First-principles data

Compound & Symmetry & Theory & Result \\
\hline
CsKTe & P4/nmm & r²SCAN+rVV10 & nearest-neighbour bond length d(K–Te) 3.46 Å; nearest-neighbour bond length d(Cs–Te) 3.78 Å \\
AlCu$_2$Pd$_3$ & Cmmm, No. 65 & DFT-r2SCAN & average QTAIM charge of Pd -0.78 e; average QTAIM charge of Cu 0.20 e; average QTAIM charge of Al 1.95 e \\
TiPtS$_4$ & C2/m, No. 12 & DFT-HSE06 & calculated E$_g$^dir 1.27 eV; bandgap calculated with spin–orbit coupling (SOC) 1.17 eV; calculated E$_g$^dir (with SOC) 1.25 eV \\
BiAm$_2$ & I4/mmm, No. 139 & r²SCAN+rVV10 & real part of the dielectric constant at a wavelength of 633 nm 6.3; ε″(633 nm) 8.4 \\
NiCa$_2$Ge & R3m, No. 160 & r²SCAN+rVV10 & wavelength at the reflectance minimum 510 nm; reflectance at the dip 35 % \\
IrRuY$_2$ & Fm$\bar{3}$m, No. 225 & DFT-r2SCAN & enthalpy of formation -0.6 eV per atom \\
CoScC & C2/m, No. 12 & DFT-r2SCAN & interband ε$_2$ at 0.5 eV 22; interband ε$_2$ at 0.75 eV 33; interband ε$_2$ at 1 eV 29; interband ε$_2$ at 1.25 eV 27; interband ε$_2$ at 1.5 eV 23; interband ε$_2$ at 2 eV 19 \\
CoFeCm$_2$O$_6$ & P2$_1$/c, No. 14 & r²SCAN+U & Co-projected spin moment magnitude from a calculation with spin-orbit coupling 0.15 Bohr magnetons; Fe-projected spin moment magnitude from a calculation with spin-orbit coupling 3.90 Bohr magnetons; magnitude of the Cm spin magnetic moment with spin-orbit coupling 6.19 Bohr magnetons; net spin moment μ$_S$ from a spin-orbit calculation 8.67 μB per formula unit \\